Simulation summary

At the harmonic transition-state theory on RPBE//rev-vdW-DF2 level, the elementary step CH₂CH* → CH₂C* + H* at the N/Ti-terminated (100) surface of TiN shows a log10 of the rate constant of the forward reaction in s⁻¹ at 200 °C of -4.6, a log10 of the rate constant of the forward reaction in s⁻¹ at 300 °C of -1.8, a log10 of the rate constant of the forward reaction in s⁻¹ at 400 °C of 0.1 and a 300 °C reverse rate constant per site at unit coverages, log10(k/s⁻¹) of 8.9.